First-principles data

| Formula | Space group | System | Method | Result |
|---|---|---|---|---|
| TaS₂ | - | two-dimensional crystal, bilayer, parallel stacking, S above a hollow site | DFT (LDA) | work function Φ 6.2 eV |
| TiRuRhCo | No. 47 | - | DFT-PBEsol | mass per unit volume 10.05 g/cm3; average nearest-neighbor distance 2.606 Å; a 3.627 Å; lattice constant b 3.743 Å; unit-cell parameter c 3.783 Å; mean Ti–neighbor distance (12 nearest neighbors) 2.629 Å |